{"formula": "GdNi5", "sg": "P6/mmm", "case": "(10-11) surface", "xc": "DFT (r2SCAN)", "specific surface energy [J/m²]": 2.1}